Computed values

Task: estimate the DFT (r2SCAN) result for substitutional Sc on the Hf site next to the O vacancy in monoclinic hafnium dioxide (P21/c) (charge +1, on the O site with 3 Hf at 2.04 to 2.14 Å).
Answer: Bader charge of one O atom 3.0 Å from the defect center -1.34 e, O Bader charge averaged over 2 atoms located 3.1 Å from the center of the defect -1.33 e, partial charge q from Bader analysis of one O atom 3.2 Å away from the defect center, the lower in signed value of 2 types there -1.38 e, Bader charge on a single O atom at 3.2 Å from the defect centre, the higher of 2 distinct values there -1.31 e, Bader charge of one Hf atom 3.3 Å from the defect center 2.61 e and Bader charge of one O atom 3.3 Å from the defect center -1.36 e